DFT results

monoclinic CuNbO$_{3}$ (#12) by r²SCAN => electron density of states mass 8.2 m_e, effective density of conduction states at 300 K 5.9e+20 per cm³, distance to the next conduction band 0.42 eV, hole mass 16 m_e, hole density of states mass 17 m_e, effective density of valence states at 300 K 1.8e+21 per cm³
orthorhombic AsBa$_{2}$PZn (#59) by r2SCAN+rVV10 => electron density of states mass 0.98 m_e, effective density of conduction states at 300 K 2.4e+19 per cm³, distance to the next conduction band 0.00 eV, hole mass 0.38 m_e, hole density of states mass 0.96 m_e, effective density of valence states at 300 K 2.3e+19 per cm³
monoclinic Br$_{6}$MgRbTi (#15) by r2SCAN+U+rVV10 => electron density of states mass 8.4 m_e, effective density of conduction states at 300 K 6.1e+20 per cm³, distance to the next conduction band of its spin 0.00 eV, distance to the conduction bottom of the other spin 0.67 eV, hole mass 7.0 m_e, hole density of states mass 5.9 m_e
triclinic H$_{4}$LiO$_{14}$P$_{4}$V (#2) by r2SCAN+U+rVV10 => electron density of states mass 22 m_e, effective density of conduction states at 300 K 2.6e+21 per cm³, distance to the next conduction band of its spin 1.23 eV, hole mass within layers 42 m_e, hole density of states mass 20 m_e, effective density of valence states at 300 K 2.2e+21 per cm³